First-principles data

Formula  Space group  System  Functional  Remark  Result
LuZnGaO<sub>4</sub>  P2<sub>1</sub>/c, #14  -  HSE06  -  calculated smallest valence-to-conduction band separation at the same k-point 4.10 eV; density 7.41 g/cm^3; formation energy ΔE<sub>cp</sub> relative to the most competing phases 24 meV/atom
Ba<sub>2</sub>Ta<sub>7</sub>O<sub>8</sub>S<sub>2</sub>  I4/mmm, #139  -  r2SCAN  -  ΔH<sub>f</sub> -2.38 eV atom⁻¹
Ba<sub>6</sub>La<sub>3</sub>Cu<sub>6</sub>Ta<sub>3</sub>O<sub>25</sub>  Pmm2, #25  -  r2SCAN  -  first-step weight loss due to O<sub>2</sub> release 0.6 %
V<sub>7</sub>Mn<sub>6</sub>Fe<sub>2</sub>  I4/mmm, #139  -  r2SCAN  -  density 6.80 g/cm^3; formation energy ΔE<sub>cp</sub> relative to the most competing phases -4 meV/atom; cohesive energy of the solid 4.30 eV atom⁻¹; electronic DOS g(E<sub>F</sub>) 0.46 per eV per atom
RbMoO<sub>3</sub>  Pm-3m, #221  -  r²SCAN+rVV10  -  shear modulus of elasticity 138 GPa; elastic modulus (E) 338 GPa
CuHf<sub>4</sub>Ge<sub>4</sub>Se<sub>12</sub>  R3m, #160  -  r²SCAN+D4  -  density 6.56 g/cm^3; formation energy ΔE<sub>cp</sub> relative to the most competing phases 66 meV/atom; electronic DOS g(E<sub>F</sub>) 0.20 per eV per atom
HgIn6Te4  P-1  -  r²SCAN+rVV10  -  shear modulus of elasticity 12 GPa; elastic modulus (E) 32 GPa
Ca3NTe  Pm-3m  (310) surface  r2SCAN  -  electron work function 2.74 eV
CsWO<sub>3</sub>F  P-1, #2  -  r2SCAN  -  cell volume per atom 18.6 Å3/atom
K<sub>16</sub>Hg<sub>5</sub>Te<sub>8</sub>  P4/mmm, #123  (100) facet  r²SCAN+rVV10  -  surface formation energy 0.31 J m⁻²
ReMn7Co16Si8  Fm-3m  -  r2SCAN  the magnetic order is undecided  magnetization M 1.25 μB per atom
NaTi<sub>3</sub>W<sub>2</sub>N<sub>6</sub>  R-3m, #166  -  r2SCAN  -  shear modulus of elasticity 155 GPa; elastic modulus (E) 385 GPa